Simulation summary

We ran r²SCAN+rVV10 on As₂SiTe₄ (space group R3̄m) and found that its Te 5s orbital occupancy per atom is 1.8, its band center ε_5s − EF of occupied Te states is -11.75 eV, its Te 5p orbital occupancy per atom is 4.1 and its band center ε_5p − EF of occupied Te states is -3.47 eV.
We ran DFT-r2SCAN on CoGe₂Tb₂ (space group C2/m) and found that its C11 is 158 GPa, its C12 is 55.4 GPa, its C13 is 33.0 GPa, its C22 is 179 GPa, its C23 is 68.8 GPa and its C33 is 163 GPa.